Crystal & Space group & System & Theory & Remark & Closest chlorine–titanium distance, charge state +1 [Å] & off-center displacement of Cl (charge state +1) [Å] & Closest chlorine–titanium distance, charge state 0 [Å] & off-center displacement of Cl (charge state 0) [Å] \\
\hline
tetragonal BaTiO3 & P4mm & Cl on O's site, on the 1b site with 2 Ti neighbours at a mean 2.05 Å & hybrid DFT (HSE06) & the perfect host is probably unstable at 0 K & 2.38 & 0.09 & 2.39 & 0.10 \\